| compound | system | method | remark | result |
|---|---|---|---|---|
| Σ3 (110) twist grain boundary in diamond-cubic C | - | DFT-HSE06 | not checked against measurements | work of separation of the interface 7.08 J m-2 |
| the (31-41) twin boundary in hcp Ru | - | RPBE | not checked against measurements | work of separation of the interface 4.14 J m-2 |
| the (31-44) twin boundary in WC-type TaN | - | DFT-PBEsol | not checked against measurements; a lower structure may exist; the cut leaves faces that lie above the crystal's plain ones | work of separation of the interface 4.17 J m-2 |
| (021) twin in NiSi (MnP prototype) | - | RPBE | not checked against measurements | work of separation of the interface 2.40 J m-2 |
| Ti-terminated C49 TiSi2(010) / 3.2 O atoms per nm² / Si2-terminated C49 TiSi2(010) junction | lower layer first, close-packed rows parallel | RPBE | the same calculation in r2SCAN missed its lab check; an idealized interface | W_sep,min 1.85 J m-2 |
| Σ61 (11 1 0)[001] symmetric tilt grain boundary in bcc Ta | - | RPBE | not checked against measurements | work of separation of the interface 3.93 J m-2 |
| the D513 Ni2Al3(11-20) / 7.4 O atoms per nm² / D513 Ni2Al3(11-20) junction | listed from the bottom up, close-packed rows parallel | DFT-r2SCAN | this method missed its lab check; an idealized interface; a lower structure may exist | W_sep,min 2.88 J m-2 |
| (130) twinning interface in monoclinic HfO2 | - | DFT-HSE06 | not checked against measurements; a lower structure may exist | work of separation of the interface 2.58 J m-2 |